First-principles data

aluminium nitride (P6_3mc), N primary knock-on atom (PKA), wurtzite structure, bonded to 4 Al, 192-atom cell at 0 K, kicked about 3° off [11-20], 38° from pointing at a bonded neighbour, on a line that passes 0.2 Å from the N atom 3.1 Å ahead, one trajectory after a recoil of 20.6 eV; r2SCAN molecular dynamics; distance of the struck atom from its site (at 26.7 fs): 2.75 Å; distance of the struck atom from its site (at 40.75 fs): 3.32 Å; distance of the struck atom from its site (at 58.26 fs): 3.65 Å; distance of the struck atom from its site (at 88.86 fs): 3.50 Å; distance of the struck atom from its site (at 129.65 fs): 3.23 Å; distance of the struck atom from its site (at 194.29 fs): 3.50 Å
elemental silicon (Fd-3m), cleavage along a (111) plane doped with In at Si sites, 1.95 In per nm² or 1 per 4 primitive cells of the plane, neutral cell, cut between atomic planes 2.36 Å apart, with In on the relaxed surface after cleaving; r2SCAN meta-GGA; Bader charge of In: 0.48 e; shortest In-Si distance: 2.646 Å; height of In above the outermost host atom: 0.33 Å; magnetic moment of In: 0.00 μB
Al(CH3)F* → AlF* + CH3* on Al/Ir-terminated IrAl(110); harmonic transition-state theory on RPBE//rev-vdW-DF2; log10 of the forward rate constant in s⁻¹ (200 °C): 3.4; log10 of the forward rate constant in s⁻¹ (300 °C): 5.1; log10 of the forward rate constant in s⁻¹ (400 °C): 6.2; log10 of the backward rate constant in s⁻¹ (300 °C, per site at unit coverages): 5.5
monoclinic zirconium oxide, Mg interstitial (Mg_{i}); DD-RSH-CAM (remark: a lower state may be missing; a charge may not be stable; this method missed its lab check); transition level above valence band (+2/+1): 5.42 eV; transition level below conduction band (+2/+1): 0.87 eV; transition level above valence band (+1/0): 5.47 eV; transition level below conduction band (+1/0): 0.82 eV
a free-standing (-111) film of 4 cation layers cut from monoclinic (P21/c) HfO2, bare; one-shot HSE06 on r2SCAN+rVV10 orbitals and geometries (remark: not checked against measurements; the k-mesh can miss a band edge); electron affinity (from the bulk band edge, mean of both faces): 2.26 eV
Ir(111)-(2×2)-O (θ = 1/4, fcc sites), C atom (bonded to O and Co; one of 6 alike) of intact adsorbed dicobalt hexacarbonyl tert-butylacetylene, coverage 0.98 per nm²; r2SCAN ΔSCF on r2SCAN+rVV10 geometries (remark: not checked against measurements; at best metastable, as a reacted form is lower); core-level C 1s binding-energy shift (relative to C bonded to O and Co in gaseous CCTBA, after adding the adsorbate-free surface's work function): -1.14 eV; initial-state part of the C 1s shift (relative to C bonded to O and Co in gaseous CCTBA, after adding the adsorbate-free surface's work function): 0.99 eV; final-state (screening) part of the C 1s shift (relative to C bonded to O and Co in gaseous CCTBA, after adding the adsorbate-free surface's work function): -2.13 eV
germanium (Fd-3m), Ge-site Al impurity at the 90-degree Shockley partial dislocation, Burgers vector 1/6⟨112⟩, line along ⟨110⟩, glide plane (111), core structure: glide set, with the double-period reconstruction, one defect per 16.1 Å of line; dielectric-dependent r2SCAN hybrid on r2SCAN geometries (remark: the same calculation in r2SCAN missed its lab check in Si; an electronic state is unsure); binding energy to the dislocation (positive if they attract, charge -1): 0.34 eV
BF2 on the (111) surface of molybdenum; optB88-vdW//rev-vdW-DF2 (remark: the same calculation in rev-vdW-DF2 missed its lab check); formation energy (against HF(g), BH3(g) and H2(g)): -3.70 eV
HBr on the clean Ti-terminated TiN(111) surface, coverage 1.08 per nm², intact; RPBE (remark: the slab's magnetism is unchecked; at best metastable, as a reacted form is lower in r2SCAN+rVV10); shortest bond from adsorbate Br to surface Ti: 2.77 Å
ZnEt2 adsorbed on bare RuAl(110), coverage 1.00 per nm², intact; r2SCAN+rVV10 (remark: this method missed its lab check; at best metastable, as a reacted form is lower in r2SCAN+rVV10); adsorption energy (negative if bound): -2.10 eV
an extra Mo atom in amorphous SiOₓ with x = 1.5, Fermi level at mid-gap; DD-PBE0 on r2SCAN geometries (remark: not checked against measurements; the glass is a bond-switching model; no lower charge was tried); most stable charge state: 0.00 e
solid V(NMe2)4, molecular crystal, space group P-1, 4 formula units per primitive cell; rev-vdW-DF2 (remark: this method missed its lab check on differences between like compounds; this functional's sublimation energies depend on the pseudopotentials); static sublimation energy (no vibrations): 88.8 kJ/mol; sublimation enthalpy at 298 K: 84.6 kJ/mol; energy to separate the crystal into unrelaxed molecules: 89.7 kJ/mol; energy change of a free molecule on relaxing from its shape in the crystal: -1.0 kJ/mol